Simulation summary

## adsorbed C2 on the silicon-terminated (210) surface of HfSi (indexed with b < c < a)
optB88-vdW//rev-vdW-DF2 results
remark: the same calculation in rev-vdW-DF2 missed its lab check
formation energy relative to CH4(g) and H2(g): 3.30 eV

## CH3C(CH2)NC(CH3)N adsorbed on Al/Ni-terminated NiAl(110)
r2SCAN+rVV10//rev-vdW-DF2 results
remark: the same calculation in rev-vdW-DF2 missed its lab check
E_form (ref. CH4(g), NH3(g), H2(g)): 5.47 eV

## surface-bound Al(CH3)2BrCl on aluminum-terminated Al3Ti(110)
rev-vdW-DF2 results
remark: this method missed its lab check
formation energy with Al(s), HBr(g), CH4(g), HCl(g) and H2(g) as reference species: -2.49 eV

## Co(iPr-dad) adsorbed on Al/Co-terminated CoAl(110), iPr-dad: 1,4-diisopropyl-1,4-diazabutadiene
rev-vdW-DF2 results
remark: this method missed its lab check
formation energy ΔEf with respect to solid cobalt and gaseous CH4, NH3 and H2: 6.48 eV

## V_O defect in the interface region of a-Hf0.5Zr0.5O2 on a-SiO2, at a depth of 0.3 Å in amorphous Hf0.5Zr0.5O2 from interface 1, with 1 Si and 1 Zr nearest neighbors, EF = E_VBM of a-Hf0.5Zr0.5O2, relative to molecular O2
DFT-HSE06 results
remark: one site in one model; a lower structure may be missing; not checked against measurements
formation energy of the defect with charge q = +2: -1.13 eV

## CHCHCHCCHCHO_ads on iridium (111)
r2SCAN+rVV10//rev-vdW-DF2 results
remark: the same calculation in rev-vdW-DF2 missed its lab check
E_form (ref. CH4(g), H2O(g), H2(g)): 6.03 eV

## N on O's site in amorphous In-Ga-Zn oxide (In:Ga:Zn = 3:1:2), at an O site originally bonded to In at 2.10 Å, In at 2.18 Å, In at 2.21 Å, In at 2.27 Å, Fermi level at the conduction band minimum, against ½N2 and ½O2
DFT-HSE06 results
remark: a learned potential made the glass; not checked against measurements, and a related check on crystals missed; a single hole may be bound too weakly; one site in one model
formation energy at charge 0: 4.86 eV

## CCHCH2CHCHCH ring adsorbed on Co(0001)
RPBE//rev-vdW-DF2 results
remark: the same calculation in rev-vdW-DF2 missed its lab check
formation energy relative to CH4(g) and H2(g): 8.20 eV

## surface-bound SiOH on silicon-terminated Mo3Si(110)
RPBE//rev-vdW-DF2 results
remark: the same calculation in rev-vdW-DF2 missed its lab check
E_form (ref. H2O(g), SiH4(g), H2(g)): -0.92 eV

## V_N near the SiO2/GaN(1-100) interface, 6.2 Å into the GaN from interface 2, at a site bonded to 4 Ga, Fermi level at the VBM of GaN, against N2 molecules
HISS results
remark: one site in one model; not checked against measurements
formation energy of the defect with charge q = +3: -0.37 eV
formation energy of the defect with charge q = +2: 0.37 eV
formation energy of the defect with charge q = +1: 1.10 eV
formation energy of the defect with charge q = 0: 4.60 eV
formation energy of the defect with charge q = -1: 8.24 eV

## adsorbed NH2 on Si–Ti-terminated C54-TiSi2(131) (lattice constants ordered a < b < c)
optB88-vdW//rev-vdW-DF2 results
remark: the same calculation in rev-vdW-DF2 missed its lab check
formation energy relative to NH3(g) and H2(g): -1.15 eV

## one absorbed water molecule (undissociated or split into a hydroxyl pair) in an amorphous oxide with cation ratio In:Ga:Zn = 4:1:1, at a site beside a void where it rests at charge 0 as two hydroxyls, with O bonded to Ga at 1.86 Å, In at 2.19 Å, and O bonded to Zn at 2.10 Å, In at 2.25 Å, In at 2.27 Å, Fermi level at the conduction band minimum, against water vapour
DD-PBE0 results
remark: a learned potential made the glass; not checked against measurements, and a related check on crystals missed; without dispersion; one site in one model
formation energy at charge 0: -0.77 eV

## Al(Me-amd)(C2H5) adsorbed on Al-terminated RuAl(100), Me-amd: N,N'-dimethylacetamidinate
rev-vdW-DF2 results
remark: this method missed its lab check
formation energy ΔEf with respect to solid aluminum and gaseous CH4, NH3 and H2: 3.49 eV

## BH2 adsorbed on Mo(110) precovered with 5.3 Cl per nm², 1.12 nm² cell
r2SCAN+rVV10//rev-vdW-DF2 results
remark: the same calculation in rev-vdW-DF2 missed its lab check on clean surfaces; the layer rearranges into a higher form than its reference, and a lower one may exist
formation energy relative to BH3(g) and H2(g): -2.22 eV
change in E_ads with respect to the pristine surface (positive = less strongly bound): 0.43 eV

## CH3N(CH2)CH2* on Al/Ir-terminated IrAl(110)
r2SCAN+rVV10//rev-vdW-DF2 results
remark: the same calculation in rev-vdW-DF2 missed its lab check
E_form (ref. CH4(g), NH3(g), H2(g)): 2.18 eV

## EtCp adsorbed on Ni/Si-terminated NiSi(111)
rev-vdW-DF2 results
remark: this method missed its lab check
formation energy relative to CH4(g) and H2(g): 5.17 eV